r²SCAN+rVV10 run on F2Li3 (#164) finished: calculated density = 1.93 g cm⁻³, cohesive energy (E_coh) = 3.81 eV per atom, total density of states (TDOS) at EF = 0.073 per eV per atom
DFT-r2SCAN run on GePbS4Sn2 (#160) finished: calculated density = 5.46 g cm⁻³, E_hull (compound itself excluded from the hull) = 118 meV per atom, cohesive energy (E_coh) = 3.51 eV per atom
DFT-r2SCAN run on KCu2Si2 (I4/mmm) finished: calculated density = 4.23 g cm⁻³, cohesive energy (E_coh) = 3.52 eV per atom, total density of states (TDOS) at EF = 0.433 per eV per atom
r²SCAN+rVV10 run on K2MgSe4Sn (#121) finished: calculated density = 4.05 g cm⁻³, E_hull (compound itself excluded from the hull) = -28 meV per atom, cohesive energy (E_coh) = 3.41 eV per atom
DFT-r2SCAN run on BaLi2Se4Si (#121) finished: calculated density = 4.06 g cm⁻³, E_hull (compound itself excluded from the hull) = -13 meV per atom, cohesive energy (E_coh) = 3.92 eV per atom; vs observed: density 4.16 g/cm³ (tetragonal, calculated from X-ray cell)
DFT-r2SCAN run on GeP2S6Zn (#146) finished: calculated density = 2.95 g cm⁻³, E_hull (compound itself excluded from the hull) = 49 meV per atom, cohesive energy (E_coh) = 3.36 eV per atom
r²SCAN+rVV10 run on orthorhombic GeS finished: calculated density = 4.12 g cm⁻³, E_hull (compound itself excluded from the hull) = 20 meV per atom, cohesive energy (E_coh) = 3.85 eV per atom; vs observed: density 4.2 g/cm³ (orthorhombic, B16 type), cohesive energy 3.71 eV per atom (heats of formation)
DFT-r2SCAN run on FeH8Zr3 (#221) finished: calculated density = 5.49 g cm⁻³, cohesive energy (E_coh) = 3.78 eV per atom, total density of states (TDOS) at EF = 0.304 per eV per atom
DFT-r2SCAN run on LiMgIn2 (Pmm2) finished: calculated density = 5.07 g cm⁻³, E_hull (compound itself excluded from the hull) = 24 meV per atom, cohesive energy (E_coh) = 2.26 eV per atom, total density of states (TDOS) at EF = 0.29 per eV per atom
rev-vdW-DF2 run on TaMoS4 (Pmma) finished: calculated density = 6.01 g cm⁻³, E_hull (compound itself excluded from the hull) = 11 meV per atom, total density of states (TDOS) at EF = 0.46 per eV per atom
DFT-r2SCAN run on LiMgPt2Sb2 (#160) finished: calculated density = 9.16 g cm⁻³, cohesive energy (E_coh) = 4.01 eV per atom, total density of states (TDOS) at EF = 0.42 per eV per atom
DFT-r2SCAN run on InMg2 (#141) finished: calculated density = 4.04 g cm⁻³, E_hull (compound itself excluded from the hull) = 12 meV per atom, cohesive energy (E_coh) = 2.06 eV per atom, total density of states (TDOS) at EF = 0.33 per eV per atom
DFT-r2SCAN run on NSbTi2 (#194) finished: calculated density = 6.63 g cm⁻³, E_hull (compound itself excluded from the hull) = 103 meV per atom, cohesive energy (E_coh) = 5.33 eV per atom, total density of states (TDOS) at EF = 0.46 per eV per atom
DFT-r2SCAN run on CN2Zn (#166) finished: calculated density = 4.13 g cm⁻³, E_hull (compound itself excluded from the hull) = 52 meV per atom, cohesive energy (E_coh) = 4.76 eV per atom
r²SCAN+rVV10 run on LiSrBi (Pnma) finished: calculated density = 5.88 g cm⁻³, E_hull (compound itself excluded from the hull) = -84 meV per atom, cohesive energy (E_coh) = 3.05 eV per atom
DFT-r2SCAN run on ClF3Sn2 (#198) finished: calculated density = 4.57 g cm⁻³, E_hull (compound itself excluded from the hull) = -16 meV per atom, cohesive energy (E_coh) = 3.86 eV per atom
DFT-r2SCAN run on BaCuFeO5Tm (#99) finished: calculated density = 7.41 g cm⁻³, E_hull (compound itself excluded from the hull) = -5 meV per atom
r²SCAN+rVV10 run on Cl5Pb2Rb (#140) finished: calculated density = 5.06 g cm⁻³, E_hull (compound itself excluded from the hull) = 6 meV per atom, cohesive energy (E_coh) = 3.39 eV per atom; vs observed: Cl5Pb2Rb (monoclinic, P21/c): density 5.041 g/cm³
r²SCAN+rVV10 run on CsSnI2Cl (Pnma) finished: calculated density = 4.47 g cm⁻³, E_hull (compound itself excluded from the hull) = 20 meV per atom, cohesive energy (E_coh) = 2.96 eV per atom
DFT-r2SCAN run on O7Pb2Sm2 (#227) finished: calculated density = 8.73 g cm⁻³, E_hull (compound itself excluded from the hull) = -89 meV per atom
DFT-r2SCAN run on In2Pd3Sr (#183) finished: calculated density = 8.29 g cm⁻³, E_hull (compound itself excluded from the hull) = -49 meV per atom, cohesive energy (E_coh) = 3.87 eV per atom, total density of states (TDOS) at EF = 0.23 per eV per atom
r²SCAN+rVV10 run on Pb2Rh (#140) finished: calculated density = 13.10 g cm⁻³, E_hull (compound itself excluded from the hull) = -4 meV per atom, cohesive energy (E_coh) = 4.10 eV per atom, total density of states (TDOS) at EF = 0.49 per eV per atom
DFT-r2SCAN run on skutterudite As3Ir finished: calculated density = 8.97 g cm⁻³, E_hull (compound itself excluded from the hull) = -79 meV per atom, cohesive energy (E_coh) = 4.43 eV per atom; vs observed: density 9.12 g/cm³ (skutterudite)
DFT-r2SCAN run on AlBCaS4 (#82) finished: calculated density = 2.49 g cm⁻³
r²SCAN+rVV10 run on HTeY (#187) finished: calculated density = 6.22 g cm⁻³, E_hull (compound itself excluded from the hull) = -107 meV per atom, cohesive energy (E_coh) = 4.43 eV per atom
r²SCAN+rVV10 run on P3Te2Zr4 (#160) finished: calculated density = 5.94 g cm⁻³, E_hull (compound itself excluded from the hull) = 10 meV per atom, cohesive energy (E_coh) = 5.80 eV per atom, total density of states (TDOS) at EF = 0.35 per eV per atom
DFT-r2SCAN run on MoO7TeZn2 (#4) finished: calculated density = 4.96 g cm⁻³, E_hull (compound itself excluded from the hull) = -9 meV per atom, cohesive energy (E_coh) = 4.49 eV per atom; vs observed: density 4.978 g/cm³ (monoclinic, from X-ray cell)
DFT-r2SCAN run on C4MoNTi4 (#166) finished: calculated density = 5.79 g cm⁻³, E_hull (compound itself excluded from the hull) = 55 meV per atom, cohesive energy (E_coh) = 6.96 eV per atom, total density of states (TDOS) at EF = 0.34 per eV per atom
r²SCAN+rVV10 run on Na2CdSn (P4/nmm) finished: calculated density = 4.74 g cm⁻³, E_hull (compound itself excluded from the hull) = 70 meV per atom, cohesive energy (E_coh) = 1.96 eV per atom, total density of states (TDOS) at EF = 0.18 per eV per atom
DFT-r2SCAN run on CuSSe (#198) finished: calculated density = 5.47 g cm⁻³, E_hull (compound itself excluded from the hull) = 58 meV per atom, cohesive energy (E_coh) = 3.26 eV per atom, total density of states (TDOS) at EF = 0.53 per eV per atom
r²SCAN+rVV10 run on NaGaTe2 (I4/mcm) finished: calculated density = 5.10 g cm⁻³, E_hull (compound itself excluded from the hull) = -6 meV per atom, cohesive energy (E_coh) = 3.00 eV per atom
DFT-r2SCAN run on Li2AgGa (F-43m) finished: calculated density = 5.23 g cm⁻³, E_hull (compound itself excluded from the hull) = 7 meV per atom, cohesive energy (E_coh) = 2.50 eV per atom, total density of states (TDOS) at EF = 0.30 per eV per atom